With DD-r²SCAN, we obtain for the Ba–S complex (Ba_{Hf}–S_{O}) in monoclinic hafnium(IV) oxide (P2₁/c, #14) (ground-state structure at each charge state q) (remark: not checked against measurements) a lowest eigenvalue of the elastic dipole tensor in charge state +2, with the Fermi level at the VBM (positive for lattice expansion) of 19.0 eV, a middle principal elastic dipole moment at charge +2, Fermi level at VBM (sign convention: positive expands the crystal) of 29.0 eV and a largest elastic dipole eigenvalue at charge +2, Fermi energy at the valence-band maximum (positive if the lattice expands) of 39.6 eV.